DFT results

| formula | symmetry | functional | result | experimental value |
|---|---|---|---|---|
| Co2Be2Si | #139 | r2SCAN meta-GGA | theoretical density 5.99 g/cm3; decomposition energy (negative if stable) 39 meV per atom; atomization energy per atom 4.70 eV per atom; density of states at the Fermi level 0.33 per eV per atom | - |
| Cs3Bi | Fm-3m | r²SCAN+rVV10 | theoretical density 5.15 g/cm3; decomposition energy (negative if stable) -108 meV per atom; atomization energy per atom 1.76 eV per atom | density 4.92 g/cm³ (β) |
| CsTaI6 | R-3m | r²SCAN+rVV10 | theoretical density 4.70 g/cm3; decomposition energy (negative if stable) 88 meV per atom; atomization energy per atom 3.02 eV per atom | - |
| RbCoSn3 | #194 | r²SCAN+rVV10 | theoretical density 5.01 g/cm3; atomization energy per atom 3.31 eV per atom; density of states at the Fermi level 0.16 per eV per atom | - |
| Pb2GaSbO6 | #146 | r²SCAN+rVV10 | theoretical density 9.41 g/cm3; decomposition energy (negative if stable) 64 meV per atom; atomization energy per atom 4.53 eV per atom | - |
| TcO(SO4) | C2/c | r2SCAN meta-GGA | theoretical density 3.97 g/cm3; atomization energy per atom 4.71 eV per atom | - |
| Tm3Pt | Pnma | r2SCAN meta-GGA | theoretical density 11.21 g/cm3; density of states at the Fermi level 0.95 per eV per atom | - |
| MgIr3 | #221 | r2SCAN meta-GGA | theoretical density 17.25 g/cm3; decomposition energy (negative if stable) 138 meV per atom; atomization energy per atom 5.91 eV per atom; density of states at the Fermi level 0.76 per eV per atom | - |
| Cs2CuNbSe4 | #70 | GGA-PBE | theoretical density 4.32 g/cm3; decomposition energy (negative if stable) 6 meV per atom; atomization energy per atom 3.81 eV per atom | - |
| KF2 | P4/mmm | GGA-PBE | theoretical density 2.14 g/cm3; atomization energy per atom 2.92 eV per atom | - |
| VOF | Pmn21 | r²SCAN+U+rVV10 | theoretical density 4.37 g/cm3; decomposition energy (negative if stable) -32 meV per atom | VOF (rutile, P42/mnm): density 4.46 g/cm³ (directly observed density) |
| Zn3FeSe3S | #25 | HSE06 hybrid DFT | theoretical density 4.80 g/cm3 | - |